Calculated properties

| Formula | Space group | System | Theory | Remark | Result |
|---|---|---|---|---|---|
| polar o-phase (Pca21) ZrO2 (001) film with 4 layers of metal ions and vacuum on both sides | - | c as the polar axis, unpassivated, surface polarity assigned as cleaved | one-shot HSE06 on r2SCAN+rVV10 orbitals and geometries | not checked against measurements; the film left that phase as it relaxed, and what it became depends on the search | surface excess energy per unit area relative to the parent crystal, averaged over both sides 1.314 J/m2; energy measured from that of the bulk P21/c monoclinic structure 609.6 meV per cation |
| vdW heterobilayer (top layer HfSe2, bottom layer GaSe, parallel alignment, AbbA BcA stacking) | - | bottom-up stacking notation, uppercase anions, strained into a commensurate 1×1 cell | rev-vdW-DF2 with spin-orbit coupling | not checked against measurements | calculated energy band gap 0.39 eV |
| the gas-phase protolysis HfF4 + HCl → HfClF3 + HF | - | - | PBE0-D3(BJ)//ωB97X-D3(BJ) | the same calculation in ωB97M-V missed its lab check on transition metals' reaction enthalpies | 298 K reaction enthalpy 18.4 kJ mol⁻¹ |
| Zn+Ti co-substituted rocksalt GaN (cation-site fractions: 4.17% Zn, 4.17% Ti) | - | unstressed, disorder represented by a single Ga44Zn2Ti2N48 quasirandom cell | HSE06 on r2SCAN+rVV10 geometries | the same calculation in r2SCAN+rVV10 missed its lab check | energy relative to the wurtzite phase 876.6 meV per formula unit |
| surface reaction CCHCH2O_ads → CCHCHO_ads + H_ads on single-crystal Co(0001) | - | - | harmonic transition-state theory on r2SCAN+rVV10//rev-vdW-DF2 | the same calculation in rev-vdW-DF2 missed its lab check on barriers | log10 of the forward rate constant in s⁻¹ at 200 °C 5.6; log10 of the forward rate constant in s⁻¹ at 300 °C 7.0; log10 of the forward rate constant in s⁻¹ at 400 °C 7.9; log10 k_b (s⁻¹ per site, unit coverages) at 300 °C 5.6 |
| the gas-phase abstraction WOF4 + CH3 → WOF3 + CH3F | - | - | transition-state theory with Eckart tunneling on r2SCAN-D4//ωB97X-D3(BJ) | not checked against measurements; strong spin-orbit coupling is left out | log10 k_HPL at 100 °C (k in cm³/molecule/s) -23.2; log10 k_HPL at 200 °C (k in cm³/molecule/s) -20.6; log10 k_HPL at 300 °C (k in cm³/molecule/s) -19.1; log10 k_HPL at 400 °C (k in cm³/molecule/s) -18.0 |
| single gas-phase pair of neutral F and Cd atoms | - | lowest-energy electronic solution found, vs. two non-interacting atoms | scalar-relativistic LDA | not checked against measurements | potential energy of interaction with the atoms 1.8 Å apart -3.062 eV |
| the gas-phase reaction WCp(CO)2(NO) → WCp(CO)2 + NO | - | - | a collision-limit estimate on ωB97M(2)//PBE0-D3(BJ) | not checked against measurements; a ground state's spin is unsure | upper bound on log10(k∞/s⁻¹) at 200 °C -26.6; upper bound on log10(k∞/s⁻¹) at 300 °C -18.5; upper bound on log10(k∞/s⁻¹) at 400 °C -12.8 |
| single gas-phase pair of neutral P and As atoms | - | minimum-energy electronic state among those found | scalar-relativistic r2SCAN | - | HOMO energy at 1.1 Å -4.57 eV; HOMO energy at 1.2 Å -5.13 eV; HOMO energy at 1.3 Å -5.67 eV; HOMO energy at 1.4 Å -6.12 eV; HOMO energy at 1.5 Å -6.48 eV; HOMO energy at 1.6 Å -6.74 eV |
| amorphous In-Ga-Zn oxide (In:Ga:Zn = 2:2:1) | - | In atom (bonded to 5 O at 2.02 to 2.30 Å), defect-free, quenched sample 3 | r2SCAN | such values missed their lab check, which had only other elements; a learned potential made the glass | nuclear quadrupole interaction constant C_Q(¹¹⁵In) -246 MHz; EFG tensor asymmetry 0.77 |
| beta-gallium oxide | - | arsenic substituting for oxygen, most stable configuration of each charge state | HSE06 | not checked against measurements | defect relaxation volume in charge state +1 at E_F = E_VBM 18.0 Å³; V_rel (q = +1, E_F = CBM) 25.4 Å³; strain derivative of the defect formation energy, dE_f/dε, for biaxial tension in the (001) plane, q = +1, E_F at the VBM -430 meV/%; linear coefficient of E_f(ε) for uniaxial stress in the [100] direction, ε > 0 in tension, charge state +1, ε_F at the VBM -127 meV/% |
| gas-phase dissociation Si(NEtMe)(OMe)3⁺ → Si(NEtMe)(OMe)2 + OCH3⁺ (rearranged) | - | - | ωB97M-V//ωB97X-D3(BJ) | not checked against measurements | dissociation energy at 0 K 4.86 eV |
| the gas-phase reaction RhCp(CO)(PF3) → RhCp(CO) + PF3 | - | - | ωB97M-V//PBE0-D3(BJ) | not checked against measurements; a ground state's spin is unsure | bond dissociation enthalpy at 298 K 223.1 kJ mol⁻¹; ΔG_rxn at 298 K and 1 bar 171 kJ mol⁻¹; ΔG_rxn at 500 K and 1 bar 133 kJ mol⁻¹; ΔG_rxn at 700 K and 1 bar 96 kJ mol⁻¹ |
| monoclinic (P21/c) Hf0.5Zr0.5O2 with Lu on 12.5% of the cation sites and compensating vacancies on 3.12% of the O sites | - | stress-free, one quasi-random Hf14Zr14Lu4O62 cell | HSE06 | not checked against measurements | smallest of the three pseudocubic lattice parameters 5.186 angstrom; intermediate pseudocubic lattice parameter 5.193 angstrom; maximum pseudocubic lattice parameter 5.339 angstrom |
| HfO2:Sr (Pca2₁, 3.12% cation-site substitution, 1.56% of O sites vacant for charge balance) | - | (001) film, 0% biaxial strain, Hf31SrO63 SQS cell, homogeneous polarization switching with polar and spacer layers interchanged | r2SCAN | the same calculation in r2SCAN+rVV10 missed its lab check; real films switch at far lower fields | ideal coercive field from the steepest point of the switching energy profile, forward 18.8 MV/cm; homogeneous-switching coercive field from the path's steepest slope, backward 12.5 MV/cm |
| reaction Mo(PhEt)* + O* → Mo* + cyclo[C(CH2CH3)(O)CHCHCHCHCH]* on Mo(110) | - | PhEt: ethylbenzene | harmonic transition-state theory on optB88-vdW//rev-vdW-DF2 | the same calculation in rev-vdW-DF2 missed its lab check on barriers; the saddle is only one stage's, and another may be higher; the barrier may be far too high, as the path may not begin at the reactant's lowest pose; DFT didn't follow the whole path | log10 k_fwd (s⁻¹ per site, unit coverages) at 200 °C -18.2; log10 k_fwd (s⁻¹ per site, unit coverages) at 300 °C -12.9; log10 k_fwd (s⁻¹ per site, unit coverages) at 400 °C -9.1; log10 k_b (s⁻¹ per site, unit coverages) at 300 °C 3.5 |
| low-density a-InGaZnO4 model with ρ = 5.24 g·cm⁻³ | - | O atom (bonded to 1 In, 1 Ga and 1 Zn; 2.79 Å from the defect) at an O vacancy holding one H (charge +1; as H on metal; the missing O was bonded to 2 Ga and 2 Zn; nearest metals Ga at 1.8 Å, Ga at 1.9 Å, Zn at 2.6 Å, Zn at 3.3 Å and Zn at 3.6 Å) | LAK on r2SCAN geometries | such values missed their lab check; a learned potential made the glass | nuclear quadrupole coupling constant C_Q of ¹⁷O -5.07 MHz |
| WC-type tantalum nitride | - | diffusion of tantalum-site zinc via tantalum vacancies, path: the lowest for long-range travel within one plane | PBEsol | a doubtful electronic state; not checked against measurements | diffusion barrier 3.05 eV; ΔV_m (> 0 if the migration barrier rises under compression) 3.0 Å³; strain derivative of the migration barrier for biaxial strain in the (001) plane (tensile positive) -172 meV/%; min. dE_m/dε over orientations (uniaxial stress ∥ [100], tensile ε > 0) -97 meV/%; maximum strain derivative of the migration barrier over orientations, uniaxial stress along [100] (tensile strain positive) 12 meV/% |
| an adlayer of NH3 on Ru(10-11) | - | 0.93 nm² cell | RPBE//rev-vdW-DF2 | - | coverage-averaged adsorption energy at 1.1/nm², per adsorbate, negative when stable -0.73 eV; coverage-averaged adsorption energy at 2.2/nm², per adsorbate, negative when stable -0.64 eV; coverage-averaged adsorption energy at 3.2/nm², per adsorbate, negative when stable -0.56 eV; coverage-averaged adsorption energy at 4.3/nm², per adsorbate, negative when stable -0.44 eV; coverage-averaged adsorption energy at 5.4/nm², per adsorbate, negative when stable -0.31 eV; coverage-averaged adsorption energy at 6.5/nm², per adsorbate, negative when stable -0.20 eV |
| gaseous IrH2F2 | - | name: difluorodihydridoiridium | CCSD(T)//ωB97X-D3(BJ) | not checked against measurements | first vertical ionization energy 10.25 eV; adiabatic ionization potential with rearrangement of the cation 9.54 eV; electron affinity at the fixed neutral geometry 1.94 eV; AEA 2.41 eV; VDE (anion) 2.77 eV |
| carbon | #227 | recoil event initiated on the carbon sublattice, PKA coordinated by 4 C, 184-atom supercell, 0 K, recoil direction [-1 -0.32 -0.49], 54° from the direction to a bonded neighbor, impact parameter 0.4 Å with the C atom 2.9 Å ahead, single trajectory, PKA energy 42.8 eV | RPBE on r2SCAN geometries | not checked against measurements | highest potential energy of any trajectory frame, referenced to the ideal crystal 34.16 eV |
| the gas-phase ion-pair formation e⁻ + RhBr(CO)2 → RhBr(CO)⁻ + CO⁺ + e⁻ | - | - | PBE0-D3(BJ)//ωB97X-D3(BJ) | not checked against measurements | thermochemical reaction threshold ΔE(0 K) 13.18 eV |
| niobium atom replacing molybdenum in a free-standing MoSi2N4 monolayer | - | - | HSE06 | depends on the cell's size; such values missed their lab check | (+/0) donor level above the valence band -0.17 eV; (+/0) donor level below the conduction band 2.46 eV; ε(+1/0) vs. vacuum -5.97 eV |
| α-silicon nitride | - | gadolinium substituting for silicon, 6c Wyckoff site, 4 N neighbors, mean distance 1.74 Å | HSE06 | not checked against measurements | highest stable charge state 1 e; lower end of the stable charge-state range -1 e |
| Ag_6/GaAs(110) (clean surface) | - | unreacted with the surface | PBEsol | the same calculation in r2SCAN+rVV10 missed its lab check; a larger cell may hold a lower, longer shape; the flat form isn't level | energy of the heaped or upright form less the flat-lying form 0.34 eV |
| silicon at the coincidence-lattice interface of rhodium (111) with the nitrogen-terminated (111) face of TiN | - | substitutional at the most loosely packed Rh site, 1.00 nm² per solute, 16:13 supercell matching, rotation 13.9°, in-plane strain in TiN of -0.4% and -0.4% | r2SCAN | not checked against measurements; an idealized interface, with no sites tried inside the TiN | segregation energy relative to a substitutional site in bulk Rh (negative = favorable segregation) -0.11 eV |
| gas-phase dissociative ionization e⁻ + BMe3(NCMe) → BMe2(NCMe) + CH3⁺ + 2 e⁻ | - | NCMe: acetonitrile | PBE0-D3(BJ)//ωB97X-D3(BJ) | not checked against measurements | thermochemical reaction threshold ΔE(0 K) 12.44 eV |
| C11b MoSi2(110) with a flat, clean surface | - | surface area per cell: 142 Å² | LAK + Boltzmann transport | the same calculation in r2SCAN missed its lab check on pure metals | diffusivity of surface scattering, 1 - p (0 if perfectly specular) 0.000; dρ/d(1/t) per surface in the thick-film limit, averaged over transport directions 0.00 μΩ cm nm; dρ/d(1/t) per surface in the thick-film limit, J ∥ [1-10] 0.00 μΩ cm nm; dρ/d(1/t) per surface in the thick-film limit, J ∥ [001] 0.00 μΩ cm nm; pre-relaxation diffuseness 1 - p of electron scattering (0 if perfectly specular) 0.000; dρ/d(1/t) per surface in the thick-film limit for specularity parameter p = 0 105.72 μΩ cm nm |
| an isolated pair of neutral Mg and P atoms | - | lowest electronic state found, relative to the separate atoms | scalar-relativistic LDA | not checked against measurements | potential energy of interaction with the atoms 0.9 Å apart 68.46 eV; potential energy of interaction with the atoms 1 Å apart 46.27 eV; potential energy of interaction with the atoms 1.1 Å apart 32.26 eV; potential energy of interaction with the atoms 1.2 Å apart 22.88 eV; potential energy of interaction with the atoms 1.3 Å apart 16.25 eV; potential energy of interaction with the atoms 1.4 Å apart 11.39 eV |
| Al3Pd2 | #164 | off-center substitutional Cl at the Al site, 1a sublattice of Al | PBEsol | not checked against measurements | relative formation energy of Cl (most stable site = 0) under extreme Pd-rich conditions, at which a native defect forms at no energy cost 1.06 eV; relative formation energy of Cl (most stable site = 0) under extreme Al-rich conditions, at which a native defect forms at no energy cost 2.47 eV; relative formation energy of Cl (most stable site = 0) at chemical potentials midway between the two limits 1.72 eV |
| SiCl2 adsorbate on the (0001) surface of α-quartz SiO2 with a geminal silanol coverage of 9.7 per nm² | - | adsorbed as the whole molecule, 0.70 per square nanometre | rev-vdW-DF2//r2SCAN+rVV10 | the same calculation in r2SCAN+rVV10 missed its lab check | energy of adsorption, negative when adsorption is favorable -0.68 eV |
| In at the coincidence interface of Cu(111) with N-terminated WC-type TaN(0001) | - | one solute atom per 0.66 nm², matched at 4:3 surface cells, rotated by 30°, TaN strained by -0.6% and -0.6% | RPBE | not checked against measurements; an idealized interface, with no sites tried inside the TaN | segregation energy at the preferred site with respect to the substitutional position in bulk Cu (negative = exothermic) -0.07 eV |